Calculated properties

When Ti diffusion along the Σ11 (332)[1-10] symmetric tilt grain boundary in bcc Mo is calculated with DFT-r2SCAN (remark: this method missed its lab check), the relative energy of substitutional Ti, referenced to the most stable Ti state there is 0.00 eV, the energy difference between the substitutional Ti–vacancy pair on Mo sites and the most stable state of Ti there is 1.64 eV and the energy of the Ti interstitial/interstitialcy relative to the lowest-energy Ti configuration there is 2.16 eV.
When Ti diffusion along the coincidence interface of Cu(111) with β-Si3N4(0001) (coincidence-site match of 9:1 surface cells, θ = 0°, Si3N4 strain -0.3%, -0.3%) is calculated with DFT-PBEsol (remark: the same calculation in r2SCAN missed its lab check; an idealized interface), the relative energy of substitutional Ti, referenced to the most stable Ti state there is 0.00 eV, the energy difference between the substitutional Ti–vacancy pair on Cu sites and the most stable state of Ti there is 0.05 eV and the energy of the Ti interstitial/interstitialcy relative to the lowest-energy Ti configuration there is 0.28 eV.
We ran DFT-PBEsol on interfacial diffusion of Ti at the Mo(110)/TaN(0001) coincidence interface with Ta-terminated WC-type TaN (coincidence-site match of 15:14 surface cells, θ = 0.4°, TaN strain 1.4%, -0.7%) (remark: the same calculation in r2SCAN missed its lab check; an idealized interface) and found that its relative energy of substitutional Ti, referenced to the most stable Ti state there is 0.00 eV and its energy difference between the substitutional Ti–vacancy pair on Mo sites and the most stable state of Ti there is 2.92 eV.